Formula  System  Theory  Remark  ⁴⁷Ti isotropic hyperfine coupling constant [MHz]
rutile (titanium(IV) oxide)  Tc-on-Ti substitution, charge -1, spin 1, about D2h symmetry, nucleus: Ti with 6 O at 1.92 to 1.98 Å, 3.6 Å from the atom with the most spin, mean of 4 alike  PBEsol on HSE06 geometries  hardly checked against measurements for such a metal; much of the isotropic part may be the PAW potential's error; the orbital term is left out, and may be large  0.35